First-principles data

When hexagonal Co4PdPt3 (P-6m2, #187) (at the lattice parameters of Co4Ni3Pd) is calculated with OFR2, the N(E) within ~0.2 eV of E_F is 0.808 states/eV per atom, the DOS spin polarization near E_F is -60.09 % and the maximum atom-resolved spin moment is 1.798 μ_B.
When tetragonal Tl2MoBr5I (I4mm, #107) is calculated with PBEsol, the N(E) within ~0.2 eV of E_F is 0.537 states/eV per atom, the DOS spin polarization near E_F is 100 % and the maximum atom-resolved spin moment is 1.581 μ_B.
When orthorhombic TaCr2InB4 (Pmmm, #47) is calculated with PBEsol, the N(E) within ~0.2 eV of E_F is 0.482 states/eV per atom, the modulus of rigidity (Hill average) is 111.2 GPa, the Young's modulus (Voigt–Reuss–Hill average) is 286.0 GPa, the VRH Poisson's ratio is 0.285, the longitudinal sound speed in the polycrystalline material is 6.369 km s⁻¹ and the polycrystalline shear wave velocity is 3.491 km s⁻¹.
When trigonal RuCoPbO6 (P312, #149) (ε = -2.25% along [0001], all other strain components zero) is calculated with PBEsol, the N(E) within ~0.2 eV of E_F is 0.431 states/eV per atom, the DOS spin polarization near E_F is 36.10 %, the maximum atom-resolved spin moment is 0.622 μ_B, the elastic strain energy is 2.069 meV/atom and the uniaxial normal stress (compression negative) is -1.905 GPa.
We ran PBEsol on YFe2GeP (I4mm) (-1.2% uniaxial strain along [110]) and found that its N(E) within ~0.2 eV of E_F is 0.618 states/eV per atom, its elastic strain energy is 1.918 meV/atom and its uniaxial normal stress (compression negative) is -3.338 GPa.
We ran vdW-DF-cx on cubic vanadium(II) sulfide (VS) (Fm-3m, #225) (remark: not the ground state) and found that its N(E) within ~0.2 eV of E_F is 1.694 states/eV per atom, its avg. Fermi velocity v_F is 1.566 10⁵ m/s, its DOS spin polarization near E_F is 86.66 % and its maximum atom-resolved spin moment is 2.451 μ_B.
We ran LDA on tetragonal TiTaNiCu2 (P4/nmm, #129) ((110) plane strained biaxially by -2.4%) and found that its N(E) within ~0.2 eV of E_F is 0.577 states/eV per atom.
We ran r²SCAN on orthorhombic La2Sc2HfZrPt4 (C222, #21) (shear strain of +6.75% between the [100] and [001] directions) and found that its N(E) within ~0.2 eV of E_F is 0.876 states/eV per atom, its elastic strain energy is 16.43 meV/atom and its σ_shear is 3.256 GPa.